Calculated properties

At the PBEsol ΔSCF on r²SCAN+rVV10 geometries level, a surface Rh atom (bonded to 9 Rh, and to O of the adsorbate; level with the adsorbate-free surface's top heavy atom; one of 2 alike) beside intact adsorbed CF3COOH on Rh(111) (clean surface) (at a coverage of 1.01/nm²) (remark: its lab check passed, but had no case like this) shows a binding energy of the Rh 3d5/2 photoemission line (zero at the Fermi level, calibrated using one measured line) of 307.00 eV and a rhodium 3d5/2 core-electron binding energy shift (ΔCEBE) from the same level in the substrate of -0.22 eV.